1. c-BN, Zn on the B site, charge +1, spin 1, about C3v symmetry, nucleus: N with 4 B at 1.55 to 1.57 Å, 2.38 Å from the atom with the most spin, mean of 3 alike: r²SCAN on HSE06 geometries quadrupole coupling eQVzz/h of ¹⁴N 0.29 MHz, net spin on the atom (in its Voronoi cell) 0.036 electrons
2. amorphous In-Ga oxide (In:Ga = 2:1), In atom (bonded to 5 O and 1 H; to 6 O without the defect; 2.03 Å from the defect) at an O vacancy holding one H (charge -1; as H on metal; the missing O was bonded to 2 In and 2 Ga; nearest metals In at 1.9 Å, Ga at 2.1 Å, In at 2.2 Å, Ga at 2.3 Å and Ga at 3.4 Å): HSE06 on r²SCAN geometries (remark: such values missed their lab check, which had only other elements; a learned potential made the glass; it may ionize in a larger cell; metals trap two of the electrons, and in HSE06 such forms are almost never as stable as charge +1; includes a lasting rearrangement of the glass) quadrupole coupling C_Q of ¹¹⁵In -304 MHz